Calculated properties

| crystal | space group | case | functional | remark | result |
|---|---|---|---|---|---|
| SrAl2O4 | P21 | interstitial H | DFT (r2SCAN) | - | binding energy for single-H insertion -2.23 eV; partial atomic volume of a single added H atom 1.4 Å³; change in total cell magnetisation on addition of one hydrogen atom 1 μB |
| ordered In$_{0.5}$Al$_{0.5}$O | R$\bar{3}$m | H$_{\mathrm{i}}$ | DFT (r2SCAN) | may include the filling of a band | binding energy for single-H insertion -1.31 eV |
| ZrHfAs | Pnnm | H$_{\mathrm{i}}$ | DFT (r2SCAN) | - | binding energy for single-H insertion 0.72 eV; partial atomic volume of a single added H atom 0.9 Å³; change in total cell magnetisation on addition of one hydrogen atom 0.00 μB |
| PtO | P42/mmc | interstitial H | DFT (r2SCAN) | - | binding energy for single-H insertion -0.28 eV; partial atomic volume of a single added H atom 4.9 Å³; change in total cell magnetisation on addition of one hydrogen atom 0.00 μB |
| ZnLa$_{2}$O$_{4}$ | Pnma | H$_{\mathrm{i}}$ | DFT (r2SCAN) | - | binding energy for single-H insertion -0.87 eV; partial atomic volume of a single added H atom 1.1 Å³; change in total cell magnetisation on addition of one hydrogen atom 1 μB |
| ordered Mg$_{0.2}$Hg$_{0.4}$Cd$_{0.4}$Te | I$\bar{4}$m2 | H$_{\mathrm{i}}$ | r²SCAN+rVV10 | may include the filling of a band | binding energy for single-H insertion -1.61 eV |
| DyMg2Cu9 | P63/mmc | interstitial H | DFT (r2SCAN) | 4f moments left out | binding energy for single-H insertion -0.17 eV; partial atomic volume of a single added H atom 2.6 Å³; change in total cell magnetisation on addition of one hydrogen atom 0.00 μB |
| AlPdEr | Pnma | H$_{\mathrm{i}}$ | DFT (r2SCAN) | 4f moments left out | binding energy for single-H insertion 0.14 eV; partial atomic volume of a single added H atom 2.7 Å³; change in total cell magnetisation on addition of one hydrogen atom 0.00 μB |
| Nb4FeSi | P4/mcc | interstitial H | DFT (r2SCAN) | - | binding energy for single-H insertion 0.49 eV; partial atomic volume of a single added H atom 2.9 Å³; change in total cell magnetisation on addition of one hydrogen atom 0.00 μB |
| Ni$_{9}$CaSi$_{2}$ | I4$_{1}$/amd | H$_{\mathrm{i}}$ | DFT (r2SCAN) | - | binding energy for single-H insertion 0.67 eV; partial atomic volume of a single added H atom 1.9 Å³; change in total cell magnetisation on addition of one hydrogen atom 1.37 μB |
| vanadium tetraphosphide (VP$_{4}$) | C2/c | H$_{\mathrm{i}}$ | DFT (r2SCAN) | - | binding energy for single-H insertion -0.56 eV; partial atomic volume of a single added H atom -0.8 Å³; change in total cell magnetisation on addition of one hydrogen atom 1 μB |
| Ti$_{4}$ZrN | C2/c | H$_{\mathrm{i}}$ | DFT (r2SCAN) | - | binding energy for single-H insertion 0.73 eV; partial atomic volume of a single added H atom 2.8 Å³; change in total cell magnetisation on addition of one hydrogen atom 0.00 μB |
| Mg$_{4}$NaP$_{3}$ | R$\bar{3}$m | H$_{\mathrm{i}}$ | DFT (r2SCAN) | in a cell of 24 atoms, may include the filling of a band | binding energy for single-H insertion -1.48 eV |
| GaPt$_{6}$Ti | P4/mmm | H$_{\mathrm{i}}$ | DFT (r2SCAN) | - | binding energy for single-H insertion -0.69 eV; partial atomic volume of a single added H atom 5.2 Å³; change in total cell magnetisation on addition of one hydrogen atom 0.00 μB |
| TaHf$_{4}$N$_{4}$ | I4/m | H$_{\mathrm{i}}$ | DFT (r2SCAN) | - | binding energy for single-H insertion 0.39 eV; partial atomic volume of a single added H atom 0.0 Å³; change in total cell magnetisation on addition of one hydrogen atom 0.00 μB |
| GaTi8N4 | I4/m | interstitial H | DFT (r2SCAN) | - | binding energy for single-H insertion 0.36 eV; partial atomic volume of a single added H atom 0.1 Å³; change in total cell magnetisation on addition of one hydrogen atom 0.00 μB |
| PdGe$_{64}$ | R$\bar{3}$m | H$_{\mathrm{i}}$ | DFT (r2SCAN) | - | binding energy for single-H insertion -1.11 eV; partial atomic volume of a single added H atom 2.2 Å³; change in total cell magnetisation on addition of one hydrogen atom 0.53 μB |
| Cu$_{15}$Ni$_{2}$Sr$_{2}$ | R$\bar{3}$m | H$_{\mathrm{i}}$ | DFT (r2SCAN) | - | binding energy for single-H insertion 0.10 eV; partial atomic volume of a single added H atom 1.4 Å³; change in total cell magnetisation on addition of one hydrogen atom 0.00 μB |
| Nb$_{2}$B$_{3}$ | Cmcm | H$_{\mathrm{i}}$ | DFT (r2SCAN) | - | binding energy for single-H insertion -0.79 eV; partial atomic volume of a single added H atom 2.3 Å³; change in total cell magnetisation on addition of one hydrogen atom 0.00 μB |
| PrPdPb | P-62m | interstitial H | DFT (r2SCAN) | 4f moments left out | binding energy for single-H insertion 0.52 eV; partial atomic volume of a single added H atom 2.3 Å³; change in total cell magnetisation on addition of one hydrogen atom 0.00 μB |
| Ga$_{2}$Pd$_{2}$Sm | I4/mmm | H$_{\mathrm{i}}$ | DFT (r2SCAN) | 4f moments left out | binding energy for single-H insertion -0.07 eV; partial atomic volume of a single added H atom 2.5 Å³; change in total cell magnetisation on addition of one hydrogen atom 0.00 μB |
| ZnMg$_{11}$La | C2/m | H$_{\mathrm{i}}$ | DFT (r2SCAN) | - | binding energy for single-H insertion 0.17 eV; partial atomic volume of a single added H atom 1.6 Å³; change in total cell magnetisation on addition of one hydrogen atom 0.00 μB |
| Pd$_{6}$LaAs$_{4}$ | P$\bar{6}$m2 | H$_{\mathrm{i}}$ | DFT (r2SCAN) | - | binding energy for single-H insertion -0.51 eV; partial atomic volume of a single added H atom 15.8 Å³; change in total cell magnetisation on addition of one hydrogen atom 0.00 μB |
| tetragonal pentavanadium trisilicide | - | H$_{\mathrm{i}}$ | DFT (r2SCAN) | - | binding energy for single-H insertion 0.15 eV; partial atomic volume of a single added H atom 2.5 Å³; change in total cell magnetisation on addition of one hydrogen atom 0.00 μB |
| SnPdTm | P$\bar{6}$2m | H$_{\mathrm{i}}$ | DFT (r2SCAN) | 4f moments left out | binding energy for single-H insertion 0.60 eV; partial atomic volume of a single added H atom 1.8 Å³; change in total cell magnetisation on addition of one hydrogen atom 0.00 μB |
| PdMgDy | P$\bar{6}$2m | H$_{\mathrm{i}}$ | DFT (r2SCAN) | 4f moments left out | binding energy for single-H insertion 0.44 eV; partial atomic volume of a single added H atom 2.9 Å³; change in total cell magnetisation on addition of one hydrogen atom 0.00 μB |
| Al$_{4}$Mg$_{8}$Ba | I4/mmm | H$_{\mathrm{i}}$ | DFT (r2SCAN) | - | binding energy for single-H insertion 0.28 eV; partial atomic volume of a single added H atom -0.9 Å³; change in total cell magnetisation on addition of one hydrogen atom 0.00 μB |
| Ti2CN | R-3m | interstitial H | DFT (r2SCAN) | - | binding energy for single-H insertion -1.58 eV; partial atomic volume of a single added H atom 2.8 Å³; change in total cell magnetisation on addition of one hydrogen atom 0.00 μB |
| CuBa$_{2}$Si | Amm2 | H$_{\mathrm{i}}$ | DFT (r2SCAN) | - | binding energy for single-H insertion 0.73 eV; partial atomic volume of a single added H atom 9.2 Å³; change in total cell magnetisation on addition of one hydrogen atom 2.22 μB |
| β-magnesium orthosilicate | - | H$_{\mathrm{i}}$ | DFT (r2SCAN) | - | binding energy for single-H insertion -3.16 eV; partial atomic volume of a single added H atom 2.4 Å³; change in total cell magnetisation on addition of one hydrogen atom 1 μB |
| CoFe$_{6}$Si | P4/mmm | H$_{\mathrm{i}}$ | DFT (r2SCAN) | - | binding energy for single-H insertion -0.49 eV; partial atomic volume of a single added H atom 3.4 Å³ |
| Sc3ZnGa2 | Cmcm | interstitial H | DFT (r2SCAN) | - | binding energy for single-H insertion 0.75 eV; partial atomic volume of a single added H atom 0.2 Å³; change in total cell magnetisation on addition of one hydrogen atom -0.64 μB |